Simulation summary

amorphous InGaZnO_x (In/Ga/Zn molar ratio 10/1/1), O atom (neighbours In at 2.16 Å (which has 5 O), In at 2.18 Å (5 O), In at 2.29 Å (6 O), In at 2.32 Å (7 O)), quenched, defect-free, sample ID 2, 1 eV broadening applied, energy calibrant: measured ZnO peak by r²SCAN with half a core hole (remark: not checked against measurements; a learned potential made the glass) => peak cross-section of the O K-edge absorption (1st of 2 peaks) 1.48 Mb, peak cross-section of the O K-edge absorption (2nd of 2 peaks) 1.03 Mb
SiH2OC(CH3)(CHC(CH3)(O))* on Ru(0001) by rev-vdW-DF2 => net Bader charge on the adsorbate -0.53 e, work function change on adsorption (one adsorbate per 1.02 nm²) -0.80 eV, highest harmonic wavenumber of the adsorbate 3041 cm-1
H_i near the interface of Si0.5Ge0.5 pseudomorphically grown on Si(001), site 1.4 Å into the Si0.5Ge0.5 layer from interface 1, +1 charge state bonded to 1 Ge + 1 Si, -1 charge state bonded to 1 Si by HISS (remark: one site in one model; a metastable level in HSE06; the same calculation in HSE06 missed its lab check) => transition level above valence band of Si0.5Ge0.5 (0/-1) 0.18 eV
electron-impact cracking of ZnHI gas to ZnH⁺ + I + 2e⁻ by CCSD(T)//ωB97X-D3(BJ) (remark: not checked against measurements) => thermochemical threshold energy at 0 K 11.26 eV